A Hf atom (in C7H12HfNO; bonded to O, N and 5 C, and to O of the surface) of the adsorbed product of the step O-Hf(C5H5)(NMe2)2* + H2O → O-Hf(C5H5)(NMe2)(OH)* + HNMe2 (earlier: HfCp(NMe2)3 binds at O-H and loses NMe2 as HNMe2) on α-cristobalite SiO2(101) surface with 4.9 single silanol groups per nm² (surface concentration Γ = 0.61 nm⁻²) was studied in r2SCAN+rVV10 (remark: the product may have lower forms), where its bond distance R(Hf–O) equals 1.95 Å, its bond distance R(Hf–N) equals 2.04 Å, its smallest bonded Hf–C distance equals 2.49 Å, its longest Hf–C bond length equals 2.53 Å, its interatomic distance of the Hf-O bond (adsorbate to substrate) equals 1.98 Å and its z coordinate relative to the highest non-hydrogen atom of the slab without adsorbate equals 1.4 Å.